Calculated properties

Crystal  Space group  expt.  Functional  Remark  E_f [eV/atom]
RbZn2BO3Br2  R32  -  DFT (r2SCAN)  -  -2.0
IrHf2Si2  Immm  -  DFT (r2SCAN)  -  -1.0
RhSc4Mg3  P4/mmm  -  DFT (r2SCAN)  -  -0.3
In3BSbPAs2  Cm  -  DFT (LDA)  doubtful: it includes the strain energy of another functional's geometry  0.1
ZnYSn2  P4/mmm  -  DFT (r2SCAN)  -  -0.4
HgCN2  P2_1/c  HgCN2 (phase not stated): formation enthalpy 276 kJ/mol (298 K)  DFT (LDA)  doubtful: it includes the strain energy of another functional's geometry  0.3
Ti2HfScN4  P2/m  -  WC  doubtful: it includes the strain energy of another functional's geometry  -2.3
Zr2Hf3SSe9  P3m1  -  DFT (LDA)  -  -1.4